DFT results

Within r2SCAN+rVV10, CsAgAl2Cl8 (P-3) is found to have a formation energy of -1.81 eV/atom.
rhombohedral Zr₃Co₈Al (R3m, no. 160) was studied in r²SCAN, where its formation energy equals -0.25 eV/atom.
cubic Cr₃Co₂N (P4₁32, no. 213) was studied in r²SCAN, where its formation energy equals -0.14 eV/atom.
monoclinic La₄BiAsSe₂ (P2/m, no. 10) was studied in r2SCAN+rVV10, where its formation energy equals -1.92 eV/atom.